{"compound": "ThHf₂N₄", "space_group": "Pnma, No. 62", "system": "temperature: 300", "method": "DFT-HSE06", "relative weight of the four-phonon channel in the scattering of phonons that carry heat, from HSE06-based Boltzmann transport at 300 K [%]": 7.6, "phonon mean free path at which the normalized cumulative κ_L reaches 0.5 (BTE with HSE06, T = 300 K) [nm]": 16.2}
{"compound": "monoclinic Ga2S3", "space_group": "Cc", "system": "temperature: 300", "method": "DFT-HSE06", "lattice thermal conductivity along the most conductive direction at 300 K from the Boltzmann transport equation with HSE06 [W/mK]": 10.17, "isotropic average of κ_l at 300 K in the absence of isotopic disorder (HSE06 Boltzmann transport calculation) [W/mK]": 7.67, "relative weight of the four-phonon channel in the scattering of phonons that carry heat, from HSE06-based Boltzmann transport at 300 K [%]": 12.3, "phonon mean free path at which the normalized cumulative κ_L reaches 0.5 (BTE with HSE06, T = 300 K) [nm]": 99.4, "HSE06 lattice thermal conductivity in the a direction at 300 K from the phonon BTE [W/mK]": 7.75, "lattice thermal conductivity κ_b at 300 K from HSE06 BTE calculations [W/mK]": 6.05}
{"compound": "ilmenite-type ZnTiO₃", "space_group": "R3̄, No. 148", "method": "r2SCAN+U", "net spin moment [Bohr magnetons per atom]": 0.00}
{"compound": "Sr3MgTa2O9", "space_group": "P-3m1", "method": "r2SCAN with the gap of HSE06, with independent particles", "n_max at 633 nm": 2.02}
{"compound": "ThGeS", "space_group": "I4/mmm, No. 139", "method": "isotropic Eliashberg theory in r2SCAN", "r2SCAN superconducting transition temperature from isotropic Eliashberg theory [K]": 3.6}
{"compound": "Sn₂WO₅", "space_group": "P2₁/c, No. 14", "method": "DFT-HSE06", "calculated bandgap [eV]": 2.86}
{"compound": "Si₅O(PO₄)₆(011̄2) slab", "space_group": "R3̄, No. 148", "method": "r2SCAN+rVV10", "surface energy γ [J/m^2]": 1.59}
{"compound": "BaZn₂O₃", "space_group": "Cmc2₁, No. 36", "method": "DFT-r2SCAN", "calculated bandgap [eV]": 2.39}
{"compound": "SrMg₄Ga₂(041) slab", "space_group": "Cmmm, No. 65", "method": "DFT-r2SCAN", "workfunction [eV]": 3.44}
{"compound": "NaLa₆OsI₁₂", "space_group": "R3̄, No. 148", "method": "DFT-HSE06", "highest magnetic moment on any atom [μB]": 0.20, "magnetisation μ_0M [T]": 0.00, "energy by which FM order is favored over the best competing order [meV per magnetic atom]": -2}
{"compound": "Pd₃C", "space_group": "R3̄c, No. 167", "method": "DFT-r2SCAN", "modulus of rigidity (G) [GPa]": 53, "Young's modulus of elasticity [GPa]": 143}
{"compound": "Sc2GeTe4", "space_group": "C2/m", "method": "r2SCAN+rVV10", "modulus of rigidity (G) [GPa]": 25, "Young's modulus of elasticity [GPa]": 63}